DFT results

[r²SCAN] Y6InSi2 (yttrium indium silicide) [Immm], (110) surface: work function Φ = 3.58 eV
[r²SCAN] Fe2NiB (iron nickel boride) [Pnma], (031) surface: work function Φ = 4.84 eV
[GGA-PBEsol] V2Cr2C3 (vanadium chromium carbide) [C2/m], (31-1) surface, no spin: work function Φ = 4.45 eV
[GGA-PBEsol] YSc2Mg2 intermetallic [Cmcm], (151) surface: work function Φ = 3.60 eV
[r²SCAN] Zr5NiSn3 intermetallic [P6_3/mcm], (21-30) surface, no spin: work function Φ = 4.21 eV
[r²SCAN] eta-Hf3N2(0001) slab [R-3m]: work function Φ = 4.62 eV
[r²SCAN] Zr2Ti3Si4 (zirconium titanium silicide) [P2_1/c], (20-1) surface: work function Φ = 4.03 eV
[r²SCAN] ZrCuSn [Pnma], (101) surface: work function Φ = 4.39 eV
[r²SCAN] UAl4 [Imma], (105) surface: work function Φ = 3.84 eV
[LDA] NbPdSi [Pnma], (001) surface: work function Φ = 4.50 eV
[r²SCAN] Hf3SnC2 MAX phase(10-12) slab: work function Φ = 3.68 eV
[r²SCAN] Tb2Ir2Cu intermetallic [Immm], (101) surface: work function Φ = 2.99 eV